First-principles data

According to HSE06 on r2SCAN+rVV10 geometries, AlN (wurtzite), Y content 8.33% of cation sites ((0001)-oriented film at -2% biaxial strain, single Al44Y4N48 special quasirandom structure, lowest unconstrained polarization-switching path found for 48 formula units) has a computed band gap (at the transition state) of 4.54 eV. According to optB86b-vdW, a bilayer of GaSe-type In2SSe (S-In-In-Se from the bottom) on InSe in AbbA BaaB stacking (stacking order: bottom → top, anions: uppercase, in-plane lattices: strained to match) (remark: not checked against measurements) has a computed band gap of 1.10 eV. At the HSE06 on r2SCAN+rVV10 geometries level, rutile TiO2 with 2 In for Ti and 1 O vacancy in 16 formula units (lowest arrangement found, stress-free, space group P1) (remark: not checked against measurements; the rutile cell can't hold a distortion that may lower it) shows a computed band gap of 3.69 eV. According to GGA-PBEsol, Zn/Zr co-substituted AlN in the layered hexagonal phase, kept flat, with cation-site fractions of 8.33% and 8.33%, respectively (in-plane lattice fixed to that of wurtzite (0001) at +3% biaxial strain, one Al40Zn4Zr4N48 special quasirandom structure) (remark: the same calculation in HSE06 missed its lab check) has a computed band gap (counting any defect levels) of 1.87 eV. According to HSE06 on r2SCAN+rVV10 geometries, Li-In co-doped wurtzite ZnO with 25% Li and 25% In on the cation sites (fully relaxed Zn24Li12In12O48 supercell, one special quasi-random structure) (remark: this method missed its lab check) has a computed band gap (counting any defect levels) of 2.01 eV. According to HSE06 on r2SCAN+rVV10 geometries, Pbcn-phase HfO2 with La and V substituting 3.12% and 3.12% of the cations, respectively (fully relaxed Hf30LaVO64 supercell, one special quasi-random structure) (remark: not checked against measurements) has a computed band gap (counting any defect levels) of 3.61 eV. At the HSE06 on r2SCAN+rVV10 geometries level, Mg-Si co-doped wurtzite Al0.67Sc0.33N with 2.08% Mg and 2.08% Si on the cation sites (fully relaxed Al30Sc16SiMgN48 supercell, one special quasi-random structure) (remark: this method missed its lab check) shows a computed band gap (counting any defect levels) of 4.64 eV. At the HSE06 on r2SCAN+rVV10 geometries level, Ti-substituted Pca2₁ HfO2, 12.5% of cation sites (Hf28Ti4O64 SQS (one configuration), (111) film strained biaxially by -2%, collective polarization reversal, o-t-o path) (remark: the tetragonal structure is distorted) shows a computed band gap (at the transition state) of 4.84 eV. According to optB86b-vdW, the ZrSe2/Ga2Se3 heterobilayer with polar α-In2Se3-type Ga2Se3 (1×1 on 1×1, polar layer lattice-matched by strain and polarized toward ZrSe2, contact on its tetrahedral side) (remark: not checked against measurements; rough, as the gap is nearly or fully closed; a negative gap means that bands overlap) has a computed band gap of 0.00 eV. At the r2SCAN+rVV10 level, B/Gd co-substituted AlN in the layered hexagonal phase, kept flat, with cation-site fractions of 8.33% and 8.33%, respectively (fully relaxed Al40B4Gd4N48 supercell, one special quasi-random structure) (remark: the same calculation in HSE06 missed its lab check; 4f levels left out) shows a computed band gap (counting any defect levels) of 3.01 eV. At the HSE06 on r2SCAN+rVV10 geometries level, Sc/F co-doped BaZrO3 perovskite (1 Sc replacing Zr and 1 F replacing O per 8 f.u.) (lowest-energy ordering sampled, stress-free Pm structure) (remark: not checked against measurements; its symmetry isn't settled) shows a computed band gap of 4.68 eV. At the rev-vdW-DF2 with spin-orbit coupling level, a bilayer of GaSe-type GaInSe2 (Se-Ga-In-Se from the bottom) on GaSe-type GaInSe2 (Se-In-Ga-Se from the bottom) in AbbA BaaB stacking (sites lettered from the bottom, anions in capitals) (remark: not checked against measurements) shows a computed band gap of 0.96 eV. According to LDA, monoclinic Hf0.25Zr0.75O2, space group P21/c, with Ti substituted on 6.25% of the cation sublattice (fully relaxed Zr23Hf7Ti2O64 supercell, one special quasi-random structure) (remark: not checked against measurements) has a computed band gap (counting any defect levels) of 3.01 eV. According to HSE06 on r2SCAN+rVV10 geometries, antipolar orthorhombic Pbca ZrO2 with a lanthanum cation fraction of 6.25% and a compensating oxygen-vacancy concentration of 1.56% of O sites (on a (111) polar-phase template at 0% epitaxial strain, in its own energetically favored orientation, one Zr30La2O63 quasirandom configuration) (remark: not checked against measurements) has a computed band gap (counting any defect levels) of 5.03 eV. According to HSE06 on r2SCAN+rVV10 geometries, K-doped monoclinic Hf0.5Zr0.5O2 (P21/c) with K on 6.25% of cation sites and charge-compensating vacancies on 4.69% of O sites (fully relaxed Hf15Zr15K2O61 supercell, one special quasi-random structure) (remark: not checked against measurements) has a computed band gap (counting any defect levels) of 5.18 eV. According to HSE06 on r2SCAN+rVV10 geometries, Al,Cl-codoped polar orthorhombic Hf0.5Zr0.5O2 (Pca2₁) with Al on 6.25% of cation sites and Cl on 3.12% of anion sites (zero stress, single Hf15Zr15Al2O62Cl2 SQS cell, homogeneous polarization switching with polar and spacer layers interchanged) has a computed band gap (at the transition state) of 5.53 eV.